compound & symmetry & case & functional & remark & result \\
\hline
cubic Li3Ge & Fm-3m & - & DFT (LDA) & - & density of states within about 0.2 eV of the Fermi level 0.310 states/eV per atom; mean Fermi velocity 7.895 10⁵ m/s \\
monoclinic C12H8O2S & C2/c & - & HSE06+D3 & - & calculated band gap 3.82 eV \\
ScInGaCoO6 & R3 & - & mBEEF & doubtful & mean electron mass 2.67 electron masses \\
CoPtRu2Al4 & P4mm & - & DFT (PBEsol) & - & lowest optical phonon at the zone centre (negative if imaginary) 80.51 cm⁻¹ \\
D022 ZrAl3 & I4/mmm & - & MS-B86bl & - & density of states within about 0.2 eV of the Fermi level 0.341 states/eV per atom; mean Fermi velocity 6.044 10⁵ m/s \\
rhombohedral KNaSr2Cl6 & R3 & uniaxial strain ε = +0.75% along [11-20] & DFT (PBEsol) & - & volume 30.5 Å³ per atom \\
NbNi5 & C2/m & - & DFT (r2SCAN) & - & volume 11.5 Å³ per atom \\
rhombohedral Y5Ti3N8 & R-3m & - & PET-MAD-S 1.6 (machine-learned potential) & - & lowest optical phonon at the zone centre (negative if imaginary) 85.65 cm⁻¹ \\